Simulation summary

At the rev-vdW-DF2 level, SiF3CH3* dissociation to CH3* + SiF3* on Si-terminated WSi2(112) (tetragonal phase) (remark: this method missed its lab check) shows an intrinsic activation energy of the surface step, from the adsorbed reactant of 1.49 eV and an apparent activation barrier, referenced to the gas-phase reactant of 1.20 eV.

According to rev-vdW-DF2, C2H2* dissociation to 2 CH* on the Rh(111) surface covered with 6.0 CO per nm² (A = 1.01 nm²) (remark: this method missed its lab check on clean surfaces' barriers) has an intrinsic activation energy of the surface step, from the adsorbed reactant of 0.71 eV and a reverse reaction barrier with respect to separately adsorbed products of 1.06 eV.